- Hf4SiN2 (Cmcm): DFT (r2SCAN) partial DOS of Hf 5d states at E_F per eV and Hf atom 0.54, partial DOS of Si 3p states at E_F per eV and Si atom 0.085, partial DOS of N 2p states at E_F per eV and N atom 0.086